the midpoint of the slip by 1/6[11-2] on (111) in a random fcc Au0.75Pd0.25 alloy, without segregation
functional: r²SCAN
remark: not checked against measurements
γ-surface energy: 125 mJ/m²

γ-surface point at 50% of the 1/3[11̄00] slip vector on (0001) in a disordered hcp Ru₀.₉₁₇Al₀.₀₈₃ alloy, no solute redistribution
functional: r²SCAN
remark: not checked against measurements; this method probably overstates the magnetism
γ-surface energy: 802 mJ/m²

γ-surface point at 50% of the 1/3[11̄00] slip vector on (0001) in a disordered hcp Ru₀.₆₆₇Rh₀.₃₃₃ alloy, no solute redistribution
functional: r²SCAN
remark: not checked against measurements
γ-surface energy: 780 mJ/m²

the midpoint of the slip by 1/3[1-100] on (0001) in a random hcp Ru0.833Rh0.167 alloy, without segregation
functional: RPBE on r2SCAN geometries
remark: not checked against measurements
γ-surface energy: 790 mJ/m²

half-slipped configuration for 1/6[112̄] slip on (111) in a random fcc Ir₀.₈₃₃Ru₀.₁₆₇ alloy, no solute redistribution
functional: RPBE on r2SCAN geometries
remark: not checked against measurements
γ-surface energy: 664 mJ/m²

the midpoint of the slip by 1/6[11-2] on (111) in a random fcc Ag0.5Pd0.5 alloy, without segregation
functional: RPBE on r2SCAN geometries
remark: not checked against measurements
γ-surface energy: 136 mJ/m²

γ-surface point at 50% of the 1/3[11̄00] slip vector on (0001) in a disordered hcp Ti₀.₈₃₃Al₀.₁₆₇ alloy, no solute redistribution
functional: RPBE on r2SCAN geometries
remark: not checked against measurements
γ-surface energy: 294 mJ/m²

half-slipped configuration for 1/6[112̄] slip on (111) in a random fcc Ag₀.₉₁₇Zn₀.₀₈₃ alloy, no solute redistribution
functional: RPBE on r2SCAN geometries
remark: not checked against measurements
γ-surface energy: 77.0 mJ/m²

half-slipped configuration for 1/6[112̄] slip on (111) in a random fcc Cu₀.₂₅Pd₀.₇₅ alloy, no solute redistribution
functional: PBEsol on r2SCAN geometries
remark: not checked against measurements
γ-surface energy: 232 mJ/m²

the midpoint of the slip by 1/6[11-2] on (111) in a random fcc Au0.917In0.083 alloy, without segregation
functional: RPBE on r2SCAN geometries
remark: not checked against measurements
γ-surface energy: 42.5 mJ/m²

half-slipped configuration for 1/6[112̄] slip on (111) in a random fcc Au₀.₉₁₇Pt₀.₀₈₃ alloy, no solute redistribution
functional: r²SCAN
remark: not checked against measurements
γ-surface energy: 92.1 mJ/m²

the midpoint of the slip by 1/3[1-100] on (0001) in a random hcp Ru0.5Re0.5 alloy, without segregation
functional: r²SCAN
remark: not checked against measurements
γ-surface energy: 921 mJ/m²